TaTi₇N₈ (Fm3̄m) / r²SCAN / ω_p 7.56 eV / rms Fermi velocity ⟨v_F²⟩^(1/2) 7.14 ×10⁵ m/s / resistivity–mean free path product (ρλ) 6.37 ×10⁻¹⁶ Ω m²
SnSr₄Se₅ (I4) / HSE06 / computed E_g^dir 2.53 eV / computed band gap with SOC 2.45 eV / computed direct band gap with SOC 2.48 eV